Calculated properties

ordered Cd0.5Hg0.5Br2 [P-4m2], biaxial ε_∥ = +1%, (001) plane by PBE+D3 -> total energy per atom referenced to zero strain 0.357 meV per atom, average in-plane normal stress (+ tensile, − compressive) 0.170 GPa
Zn3SiO5 [P4/nmm], biaxial ε_∥ = +0.5%, (001) plane by rigid-ion Morse (force field) -> total energy per atom referenced to zero strain 0.323 meV per atom, average in-plane normal stress (+ tensile, − compressive) 0.992 GPa
ordered TiSi0.5Ge0.5O4 [Imm2], biaxial ε_∥ = -2%, (001) plane by rigid-ion Morse (force field) -> total energy per atom referenced to zero strain 11.20 meV per atom, average in-plane normal stress (+ tensile, − compressive) -9.673 GPa
PbSnO2 [P4mm], biaxial ε_∥ = +1.2%, (001) plane by LDA -> total energy per atom referenced to zero strain 2.363 meV per atom, average in-plane normal stress (+ tensile, − compressive) 1.882 GPa